First-principles data

Rb<sub>4</sub>CuAu<sub>3</sub>O<sub>8</sub> (space group Cm, monoclinic) (at 2 GPa) was studied in PBEsol+DMFT (remark: doubtful: the differences between the cells may be largely numerical noise or rounding), where its theoretical E<sub>g</sub> equals 0.91 eV.

As measured, CO2 (Pa-3) has a Young's modulus of 13.12 GPa (solid, 80 K). Within r²SCAN+D3(BJ), carbon dioxide-I is found to have a direction-averaged hole mass m<sub>h</sub> (harmonic mean) of 4.274 m_0, a polycrystalline shear modulus in the Voigt-Reuss-Hill approximation of 6.59 GPa, a Young's modulus (Voigt–Reuss–Hill average) of 16.94 GPa, an elastic stiffness constant C<sub>11</sub> of 21.02 GPa and an elastic stiffness constant C<sub>12</sub> of 9.13 GPa.

ordered In<sub>0.2</sub>Al<sub>0.8</sub>As<sub>0.8</sub>Sb<sub>0.2</sub> (space group I-4m2, tetragonal) (biaxially strained by +1.6% in the (001) plane) was studied in DFT (r2SCAN), where its effective mass of electrons equals 0.13 m_0.

Lu3Si7 (space group Cmmm) was studied in DFT-PBEsol, where its lowest Γ-point phonon frequency excluding acoustic modes (imaginary reported as negative) equals 68.00 cm-1.

Within rSCAN, KVCl<sub>6</sub> (space group F-43m, cubic) (under uniaxial strain of +1% in the [111] direction) is found to have a theoretical lowest direct band-gap energy E<sub>dir</sub> of 1.050 eV.

Ta<sub>4</sub>Mo<sub>3</sub>Ir (space group Pmmm, orthorhombic) was studied in hybrid DFT (HSE06), where its θ<sub>D</sub>^el equals 347.2 K.

Within DFT-PBEsol, MgCd2Te3 (space group Cc) is found to have a formation energy from the elements of -0.52 eV atom⁻¹.

Within PET-MAD-S 1.6+D3(BJ) (machine-learned potential), AgIn<sub>2</sub>AsS<sub>2</sub> (space group I-4m2, tetragonal) is found to have an elastic stiffness constant C<sub>44</sub> of 15.27 GPa, a Poisson's ratio (Voigt–Reuss–Hill average) of 0.385, an aggregate compressional wave velocity V<sub>P</sub> of 3.817 km/s, a transverse sound velocity v<sub>t</sub> of the polycrystalline aggregate of 1.649 km/s and a θ<sub>D</sub>^el of 188.7 K.

Within DFT-PBEsol, Cu<sub>7</sub>S<sub>5</sub>SeTe (space group R3m, rhombohedral) (at 6 GPa) is found to have an average DOS within approximately ±0.4 eV of the Fermi level of 0.658 states/eV per atom.

Li2AgF3 (space group P-3m1) (at 4.5 GPa) was studied in DFT (r2SCAN), where its median of the energy distribution of optical transitions equals 10.01 eV.

Within DFT (r2SCAN), Nb<sub>5</sub>MnPt<sub>4</sub> (space group P4/mmm, tetragonal) is found to have a crystallographic density D<sub>x</sub> of 13.60 g cm⁻³, a mean nearest-neighbour distance of 2.766 Å, a lattice parameter a of 2.844 Å, a length of lattice vector c of 19.62 Å and a mean distance between the platinum site and the 12 closest atoms of 2.860 Å.

scandium disilicide (ScSi<sub>2</sub>) (space group Cmcm, orthorhombic) (shear strain of +4.5% between the [010] and [100] directions) was studied in HSEsol, where its average DOS within approximately ±0.2 eV of the Fermi level equals 0.291 states/eV per atom, its energy difference ΔE with respect to the unstrained lattice equals 9.854 meV per atom and its tangential stress equals 4.252 GPa.